Simulation summary

PbZn4SSe4 (I-4m2) was studied in GGA-PBEsol, where its formation energy equals -0.57 eV per atom.

Within MACE-MPA-0 (machine-learned potential), Mg3WN4 (C2/m) is found to have a formation energy of -0.89 eV per atom.

Within rev-vdW-DF2, NbV2S2Se4 (P3m1) (FM ordering) is found to have a formation energy of -0.87 eV per atom.

Within r²SCAN, V5Ga4 (I4/mmm) is found to have a formation energy of -0.19 eV per atom.

Within HSE, CaRuN3 (Cmcm) (remark: doubtful: it includes the strain energy of another functional's geometry) is found to have a formation energy of -0.08 eV per atom.

Cu4MnSi2S7 (C2) was studied in r²SCAN, where its formation energy equals -0.67 eV per atom.

Within GGA-PBEsol, Na3BiAs6Se12 (P-3) is found to have a formation energy of -0.34 eV per atom.

LuWF6 (Fm-3m) was studied in optB88-vdW, where its formation energy equals -3.00 eV per atom.